| Crystal | Case | Functional | Remark | Result |
|---|---|---|---|---|
| La at an Zr site in a-Cu50Zr50 | mean over sites | RPBE on r2SCAN geometries | not checked against measurements; a learned potential made the glass; only 1 site gave a value | E_f of the substitutional defect relative to bulk La and bulk Zr 0.71 eV |
| Co/Si-terminated CoSi2(110) with one Si atom in the outermost plane replaced by As | - | r2SCAN+rVV10 on rescaled rev-vdW-DF2 geometries | the same calculation in rev-vdW-DF2 missed its lab check on pure metals | substitution energy of As for Si (As referenced to gas-phase AsH3 minus 3/2 H2, Si to solid Si) -1.04 eV; E_seg (vs. equivalent site 3.8 Å deep, negative when this site is preferred) -1.19 eV |
| Sc in place of one Al atom 1.1 Å below the Al-terminated Al3Ti(110) surface | - | RPBE on rescaled rev-vdW-DF2 geometries | the same calculation in rev-vdW-DF2 missed its lab check on pure metals | Sc-for-Al substitution energy vs. solid scandium and aluminum 0.49 eV; E_seg (vs. equivalent site 4.0 Å deep, negative when this site is preferred) -0.11 eV |
| single Sb_Ti substitution 0.2 Å below the (100) surface of TiN | Sb relaxes off the site | r2SCAN+rVV10 on rescaled rev-vdW-DF2 geometries | the same calculation in rev-vdW-DF2 missed its lab check on pure metals | substitution energy of Sb for Ti (Sb referenced to gas-phase SbH3 minus 3/2 H2, Ti to solid Ti) 3.10 eV; E_seg (vs. equivalent site 4.2 Å deep, negative when this site is preferred) -4.07 eV |
| Ag at an Ni site in a-Ni60Nb40 | mean over sites | PBEsol on r2SCAN geometries | not checked against measurements; a learned potential made the glass; only 2 sites gave a value | E_f of the substitutional defect relative to bulk Ag and bulk Ni 1.55 eV |
| Y at an Ti site in a-Ti42Si8N50 | mean over sites | r2SCAN | not checked against measurements; a learned potential made the glass | E_f of the substitutional defect relative to bulk Y and bulk Ti 0.27 eV |
| single Hf dopant replacing a host atom 0.7 Å under the Mo(111) surface | - | rev-vdW-DF2 | this method missed its lab check on pure metals | Hf-for-Mo substitution energy vs. solid hafnium and molybdenum -0.29 eV; E_seg (vs. equivalent site 5.2 Å deep, negative when this site is preferred) -0.13 eV |
| Na at an W site in a-W36Si14N50 | mean over sites | RPBE on r2SCAN geometries | not checked against measurements; a learned potential made the glass | E_f of the substitutional defect relative to bulk Na and bulk W 0.09 eV |
| Mg substituting for one Si atom in the first atomic plane of the Si-terminated (10-11) surface of MoSi2 in its hexagonal form | - | rev-vdW-DF2 | this method missed its lab check on pure metals | Mg-for-Si substitution energy vs. solid magnesium and silicon 0.14 eV; E_seg (vs. equivalent site 4.5 Å deep, negative when this site is preferred) -1.12 eV |
| single Rh-for-Ti substitution in the top atomic plane of the Si/Ti-terminated C54-TiSi2(131) slab | axes a < b < c | RPBE on rescaled rev-vdW-DF2 geometries | the same calculation in rev-vdW-DF2 missed its lab check on pure metals | Rh-for-Ti substitution energy vs. solid rhodium and titanium -0.98 eV; E_seg (vs. equivalent site 4.6 Å deep, negative when this site is preferred) -1.26 eV |
| substitutional Sc at the Si site 0.4 Å below the surface of Sc-terminated ScSi(010) | axes c < a < b | rev-vdW-DF2 | this method missed its lab check on pure metals; run without spin, though it may be magnetic | Sc-for-Si substitution energy vs. solid scandium and silicon 2.53 eV |
| substitutional Mg at a lattice site 1.7 Å below the ferromagnetic Ni(100) surface | - | BEEF-vdW on rescaled rev-vdW-DF2 geometries | the same calculation in rev-vdW-DF2 missed its lab check on pure metals | energy to replace one nickel atom with magnesium, using solid magnesium and ferromagnetic solid nickel as reservoirs -0.19 eV; E_seg (vs. equivalent site 5.2 Å deep, negative when this site is preferred) 0.02 eV |
| single Sc dopant replacing a host atom 3.7 Å under the Rh(100) surface | - | BEEF-vdW on rescaled rev-vdW-DF2 geometries | the same calculation in rev-vdW-DF2 missed its lab check on pure metals | Sc-for-Rh substitution energy vs. solid scandium and rhodium -2.00 eV |
| one Pd atom filling a single W vacancy 1.2 Å beneath the Si-terminated (112) facet of tetragonal-phase WSi2 | - | RPBE on rescaled rev-vdW-DF2 geometries | the same calculation in rev-vdW-DF2 missed its lab check on pure metals | Pd-for-W substitution energy vs. solid palladium and tungsten 0.40 eV; E_seg (vs. equivalent site 5.1 Å deep, negative when this site is preferred) -0.82 eV |
| Ag substituting for one Si atom at a depth of 2.6 Å in Si/Ti-terminated Ti5Si3(0001) | - | rev-vdW-DF2 | this method missed its lab check on pure metals | Ag-for-Si substitution energy vs. solid silver and silicon 2.61 eV; E_seg (vs. equivalent site 5.1 Å deep, negative when this site is preferred) -0.18 eV |
| Y at an W site in a-Ru46W28N26 | mean over sites | PBEsol on r2SCAN geometries | not checked against measurements; a learned potential made the glass; only 2 sites gave a value | E_f of the substitutional defect relative to bulk Y and bulk W -1.17 eV |